NiAs-type TiSe, +2% (11-20) biaxial strain | r2SCAN+rVV10 | mean density of states in a window of roughly ±0.2 eV centred on E_F: 0.536 states/eV per atom | strain energy per atom: 8.906 meV/atom | average in-plane stress (tensile positive): 4.532 GPa
NiPt (R-3m), +0.75% biaxial strain in the (10-10) plane | CHGNet 0.3.0 (machine-learned potential) (remark: without LO-TO splitting) | maximum zone-center phonon frequency (no LO-TO splitting): 201 1/cm